Calculated properties

chlorine-terminated Si(111) surface, reaction SiH2(g) + Cl* → SiH2Cl* (insertion in a surface bond) at a surface Si atom, 1.15 nm² surface cell / RPBE//r2SCAN+rVV10 (remark: not checked against measurements; a structure isn't fully relaxed; other bonds change too) / adsorption energy before reaction (negative if bound): 0.08 eV